DFT results

amorphous SiO2 with 4.1 OH per nm², band of the symmetric Si-C stretch of CH3 bonded to Si (mixed with the symmetric Si-O stretch of O bonded to two Si; motion of the slab's own bonds; one mode per cell) at the reacting site after the step O-H* + SiMe3(OEt) → O-SiMe3* + EtOH, 1.5 nm² cell by GGA-PBEsol (remark: one small patch, and a learned potential made the glass; the product may have lower forms) -> mean length of the stretching bonds 1.861 Å